[HSE12s] BaFeAl3 in Pm-3m, neutral C interstitial, 35-atom cell: density of states within about 0.4 eV of the Fermi level = 0.259 states/eV per atom
[rVV10] Mo2S3Se in P-6m2, neutral Mo interstitial, 36-atom cell (remark: doubtful: the moment doesn't fit the electron count, so bands are partly filled on this k-mesh): net spin moment of the cell = 1.521 μB, largest spin moment on one atom = 1.259 μB
[GGA-PBEsol] ZrPtNiPd3 in R3m, rhombohedral: volume = 15 Å³/atom
[r²SCAN] HfTaNbC3 in P3m1, neutral Ta vacancy (site 1 of 2), 48-atom cell: density of states within about 0.4 eV of the Fermi level = 0.360 states/eV per atom